Calculated properties

crystal & case & method & remark & ¹⁷O C_Q [MHz] & asymmetry parameter η of the electric field gradient tensor \\
\hline
low-density amorphous structure of InGaZnO$_{4}$ at 4.75 grams per cubic centimetre & O atom (of a hydroxyl; neighbours Ga at 1.87 Å (which has 4 O), In at 2.21 Å (6 O); H at 0.964 Å; 0.96 Å from the defect) at interstitial H (charge +1; as a hydroxyl; nearest metals Ga at 2.4 Å, In at 2.7 Å, Ga at 3.3 Å, Zn at 3.5 Å and Ga at 3.7 Å) & LAK on r2SCAN geometries & such values missed their lab check; a learned potential made the glass; the sign means little, as η is near 1 & -7.31 & 0.97 \\